Q: What does HSE give for Pd_{Hf} in monoclinic HfO2 (P2_1/c)?
A: The distance between Pd and its nearest neighbor O in the 0 charge state is 1.93 Å, the Pd displacement from the ideal lattice site, charge state 0 is 0.29 Å, the distance between Pd and its nearest neighbor O in the -1 charge state is 1.96 Å, the Pd displacement from the ideal lattice site, charge state -1 is 0.29 Å, the distance between Pd and its nearest neighbor O in the -2 charge state is 1.95 Å and the Pd displacement from the ideal lattice site, charge state -2 is 0.79 Å.

Q: What does HSE06-D3(BJ)//r2SCAN+rVV10 give for the reaction NH2* + Hhfac → hfac* + NH3 (Hhfac = hexafluoroacetylacetone (enol)) on NH2/NH-terminated amorphous Si3N4 (4.3 NH2/nm², 4.3 NH/nm²) (A = 1.16 nm² per cell) (remark: not checked against measurements; its edge-sharing tetrahedra may be unusually reactive; one patch of a glass that a learned potential made; the slab has a lower form)?
A: The ΔE, separated reactants → adsorbed products is -0.74 eV, the reaction energy between isolated reactants and isolated products is -0.64 eV and the desorption energy E_des of the gas-phase product is 0.10 eV.